PbSn2ZnTe4 [P2/m] by N12 (remark: doubtful: it includes the strain energy of another functional's geometry) -> enthalpy of formation -0.19 eV atom⁻¹
Au6In2Sn [C2/m] by r2SCAN+SOC -> enthalpy of formation -0.12 eV atom⁻¹
Nb4Mn4Ni4Al3Ga [P-43m] by DFT-LDA -> enthalpy of formation -0.26 eV atom⁻¹
Pb3ZnS4 [P-43m] by DFT (PBEsol) -> enthalpy of formation -0.36 eV atom⁻¹
CrMoPt6 [P-6m2] by r2SCAN meta-GGA (remark: doubtful: two programs disagree under PBEsol) -> enthalpy of formation -0.27 eV atom⁻¹
ScCoGa5 [P4/mmm] by DFT-LDA -> enthalpy of formation -0.53 eV atom⁻¹
SrB2PbS6 [R-3] by BEEF-vdW -> enthalpy of formation -0.70 eV atom⁻¹
PbLa2Nb2O9 [I4/mmm] by r2SCAN meta-GGA -> enthalpy of formation -3.07 eV atom⁻¹
niobium(II) sulfide [Fm-3m] by RPA@r2SCAN -> enthalpy of formation -0.70 eV atom⁻¹
Ca8Te3SeH8 [C2/m] by PET-OMat-S (machine-learned potential) -> enthalpy of formation -1.03 eV atom⁻¹
PdNi4Ag [F-43m] by SevenNet-l3i5 (machine-learned potential) -> enthalpy of formation 0.09 eV atom⁻¹
enargite-type copper selenophosphate by HSE06 hybrid DFT -> enthalpy of formation -0.28 eV atom⁻¹
CaNi2Sb2 [P4/nmm] by PET-OMat-S (machine-learned potential) -> enthalpy of formation -0.51 eV atom⁻¹
Fe6AlSnC2 [Fm-3m] by r2SCAN meta-GGA -> enthalpy of formation 0.10 eV atom⁻¹
In2BiSb [P-4m2] by DFT-LDA -> enthalpy of formation -0.02 eV atom⁻¹
Ge4SnS4Te [R3m] by MACE-MPA-0 (machine-learned potential) (remark: doubtful: it relaxed to a cell whose proportions differ from the given one's by over 8%) -> enthalpy of formation -0.21 eV atom⁻¹
BaCa3O4 [Pm-3m] by SCAN+rVV10 -> enthalpy of formation -3.04 eV atom⁻¹
Fe11Si5 [Pm-3m] by HSE06 hybrid DFT (remark: doubtful) -> enthalpy of formation -0.07 eV atom⁻¹
Co3AgNi4 [P4/mmm] by MACE-MPA-0 (machine-learned potential) -> enthalpy of formation 0.09 eV atom⁻¹
MnIrCoSn [F-43m] by RPA@PBEsol (remark: doubtful: it includes the strain energy of another functional's geometry) -> enthalpy of formation -0.25 eV atom⁻¹
Zr2Pd2InAs [I-42d] by mBEEF -> enthalpy of formation -0.89 eV atom⁻¹
Cs4MgCdPb2 [C2/m] by SOGGA -> enthalpy of formation -0.12 eV atom⁻¹
FeCu2Al4 [R-3m], R-3m order with 50% unlike pairs by vdW-DF-cx (remark: doubtful: it includes the strain energy of another functional's geometry) -> enthalpy of formation -0.19 eV atom⁻¹
ZrSi2 [P6222] by MS-B86bl -> enthalpy of formation -0.49 eV atom⁻¹; vs lab value: ZrSi2 (orthorhombic, Cmcm): formation enthalpy -159.4 kJ/mol (298 K)
Cd4S3Se [Pc] by PET-OMat-S (machine-learned potential) -> enthalpy of formation -0.64 eV atom⁻¹
ScTiSnN [P-3m1] by DFT-LDA (remark: doubtful: it includes the strain energy of another functional's geometry) -> enthalpy of formation -1.45 eV atom⁻¹
Sr3Zn6Al3SiGe2 [C2] by r2SCAN-L (remark: doubtful: it includes the strain energy of another functional's geometry) -> enthalpy of formation -0.37 eV atom⁻¹
ZrTiCo2 [P4/mmm], P4/mmm order with 67% unlike pairs by PET-OMat-S (machine-learned potential) -> enthalpy of formation -0.32 eV atom⁻¹
K2CP2 [I4/mmm] by r2SCAN meta-GGA -> enthalpy of formation -0.17 eV atom⁻¹
ZrGa6 [Fm-3m] by MS2 (remark: doubtful: it includes the strain energy of another functional's geometry) -> enthalpy of formation -0.26 eV atom⁻¹
V5Ru3 [P4/mmm] by HSE06 hybrid DFT -> enthalpy of formation -0.44 eV atom⁻¹
TaMoCo [P3m1] by MACE-MPA-0 (machine-learned potential) -> enthalpy of formation 0.26 eV atom⁻¹